First-principles data

formula & system & theory & remark & transition level above valence band of orthorhombic HfO2 (0/-2) [eV] & transition level below conduction band of orthorhombic HfO2 (0/-2) [eV] & transition level above valence band of amorphous SiO2 (0/-2) [eV] & transition level below conduction band of amorphous SiO2 (0/-2) [eV] \\
\hline
O interstitial defect in the vicinity of the orthorhombic HfO$_2$(100)/a-SiO$_2$ interface & 0.1 Å into the orthorhombic HfO2 from interface 1, bonded to 4 Hf at charge +1, bonded to 3 Hf at charge -2 & HSE06 & one site in one model; the defect moves or rebonds away from this site; its depth differs with its charge; this method missed its lab check & 2.66 & 3.37 & 3.23 & 4.24 \\